Computed values

Q: What does PET-OMat-S (machine-learned potential) give for WMoAl10 (P312)?
A: The shear modulus (Hill average) is 100.8 GPa, the Young's modulus (Hill average) is 244.7 GPa, the elastic constant C11 is 258.4 GPa, the elastic constant C12 is 73.97 GPa, the elastic constant C13 is 81.64 GPa and the elastic constant C33 is 296.5 GPa.

Q: What does RPBE give for BInN4Sc2 (Cm) (-0.75% biaxial strain in the (010) plane) (remark: doubtful: this method may have relaxed the cell to another structure than the given one)?
A: The hole mass (harmonic mean over directions) is 1.164 m_e, the energy relative to the unstrained cell is 0.501 meV/atom and the mean in-plane stress, positive in tension is -0.577 GPa.

Q: What does DFT (LDA) give for B2SiTa3 (P-3m1)?
A: The lattice constant a is 3.240 Å, the lattice constant c is 8.739 Å, the density is 12.38 g/cm³, the mean distance to the nearest neighbour is 2.301 Å, the shortest distance from Ta to its first shell of neighbours is 2.221 Å and the longest distance from Ta to its first shell of neighbours is 2.289 Å.

Task: estimate the DFT-PBE result for CSi9 (I-4) (remark: without LO-TO splitting).
Answer: highest zone-center phonon frequency 670 cm-1